Computed values

According to r2SCAN, the antipolar Pbca phase of Hf0.5Zr0.5O2 with 6.25% Ce substitution on the cation sublattice (epitaxially strained to the (001) plane of the polar phase at -1% biaxial strain, in its own lowest-energy orientation, single Hf15Zr15Ce2O64 SQS) (remark: not checked against measurements) has a smallest of the three pseudocubic lattice parameters of 5.028 angstrom, a middle pseudocubic lattice parameter of 5.130 angstrom and a longest pseudocubic lattice parameter of 5.233 angstrom.

At the r²SCAN on HSE06 geometries level, a H–N defect pair (H_i–N_C) in cubic diamond (C) (charge +1, spin 1/2, about C3v symmetry, nucleus: N with 1 H at 1.07 Å and 3 C at 1.49 Å, part of the defect, 2.27 Å from the atom with the most spin) (remark: in a test radical the isotropic part was over 25% off the all-electron value) shows a ¹⁴N isotropic hyperfine coupling constant of 58.0 MHz and a dipolar hyperfine coupling T of ¹⁴N (A∥ = A_iso + 2T) of 15.7 MHz.

At the HSE06-D3//r²SCAN+rVV10 level, XeF2 adsorbed on fluorinated rutile TiO2(110), with 5.2 terminal F and 5.2 bridging F per nm² (coverage 0.87 per nm², intact) (remark: not checked against measurements; depends on the slab's thickness; the surface is metastable, as it has a lower form) shows an Ead (negative values indicate attraction to the surface) of -0.33 eV.

According to ωB97M-V//ωB97X-D3(BJ), SnClI3⁻(g) → SnI3(g) + Cl⁻(g) (remark: not checked against measurements) has a dissociation energy D_0 of 2.55 eV.

According to r2SCAN, oxygen vacancy (V_O) close to the interface between amorphous HfO2 and amorphous Al2O3 (5.5 Å into the amorphous HfO2 from interface 1, total charge 0, reaction: the O vacancy + H2 → 2 H on its cations) (remark: one path at one site in one model; may include a change elsewhere in the stack; not checked against measurements) has a final-state energy relative to the isolated neutral site and gas-phase H2 of -1.43 eV.

At the r²SCAN+rVV10 level, a free-standing (110) film of 8 cation layers cut from monoclinic (P21/c) Hf0.5Zr0.5O2 (Hf and Zr in alternate planes, with 2 H2O taken up on each face per 38 Å² cell) (remark: not checked against measurements) shows a mean cation q_Bader (cation layer 1 from the surface, two-face average) of 2.65 e, a mean cation q_Bader (cation layer 2 from the surface, two-face average) of 2.67 e, a mean cation q_Bader (cation layer 3 from the surface, two-face average) of 2.66 e and a mean cation q_Bader (cation layer 4 from the surface, two-face average) of 2.66 e.

At the a collision-limit estimate on ωB97M(2)//PBE0-D3(BJ) level, the gas-phase reaction SiMe3(Me-amd) → SiMe2(Me-amd) + Me (Me-amd: N,N'-dimethylacetamidinato) (remark: not checked against measurements) shows a log10 of an upper bound on the high-pressure rate constant in s⁻¹ at 200 °C of -20.8, a log10 of an upper bound on the high-pressure rate constant in s⁻¹ at 300 °C of -13.9 and a log10 of an upper bound on the high-pressure rate constant in s⁻¹ at 400 °C of -9.1.

At the r²SCAN+rVV10 level, a C atom (in C2H5; bonded to 3 H and C) of reacted ZnEt2 (split into C2H5Zn (on As) and C2H5 (on Ga)) on clean (110)-oriented GaAs surface (coverage = 0.74/nm2) (remark: other products may be lower) shows a d(C–H) of 1.09 angstrom, a r(C-C) of 1.52 angstrom and a height z (z = 0 at the top heavy atom of the adsorbate-free surface) of 2.8 angstrom.

At the PBE0-D3(BJ)//ωB97X-D3(BJ) level, the gas-phase dissociative electron attachment e⁻ + Et2O → CH3CHOCH2CH3⁻ + H (parent molecule: diethyl ether) (remark: not checked against measurements) shows a thermochemical threshold Eth(0 K) of 4.20 eV.

At the detailed balance with unit sticking on rev-vdW-DF2 level, the POF3/Mo(110) adsorption system (remark: this method missed its lab check on binding energies) shows a log10(k_des/s⁻¹) at 200 °C of -1.9, a log10(k_des/s⁻¹) at 300 °C of 1.3 and a log10(k_des/s⁻¹) at 400 °C of 3.5.

At the rev-vdW-DF2 level, P/RuSi(110) with mixed Ru/Si termination (CsCl-type) (surface cell area 0.97 nm²) (remark: not checked against measurements; lies above a mixture of thinner and denser layers in rev-vdW-DF2) shows a mean formation energy per adsorbate at 12.3 per nm², against PH3(g) and H2(g) of -0.59 eV.

At the ωB97M-V//ωB97X-D3(BJ) level, the gas-phase dissociation GaH3(OMe2)⁺ → GaH3 + Me2O⁺ (remark: not checked against measurements) shows a dissociation energy D_0 of 1.44 eV.

According to LDA on r²SCAN+rVV10 geometries, bulk polar orthorhombic (Pmn21) HfO2 (remark: not checked against measurements) has an energy with respect to the bulk monoclinic (P21/c) phase of 101.0 meV per cation.

At the rev-vdW-DF2 level, CH3C(CH3)CH3(ads) → CH3C(CH2)CH3(ads) + H(ads) on Si-terminated tetragonal WSi2(112) (remark: this method missed its lab check) shows an activation energy from the adsorbed reactant of 1.76 eV.

At the r²SCAN+rVV10 level, Mg-doped, O-deficient anatase TiO2 (2 Mg_Ti + 2 V_O in 8 f.u.) (most favorable arrangement found, no external stress) (remark: this method missed its lab check; the rutile cell is probably only metastable; the anatase cell is probably only metastable; the anatase cell is partly reconstructed; these methods wrongly put other TiO2 phases below rutile) shows an energy relative to rutile of -217.5 meV per formula unit.

According to ωB97X-D3(BJ), the transition state of the gas-phase reaction Si(CH3)3(N(CH3)2) + SiH3NHSiH3 → Si(CH3)3(N(SiH3)2) + HN(CH3)2 (singlet path; second reactant: a molecular model of an imide bridge; surface modeled: silicon nitride) has a d(H–N) of the forming bond of 1.03 angstrom and a Mayer bond order of the forming H-N bond of 0.87.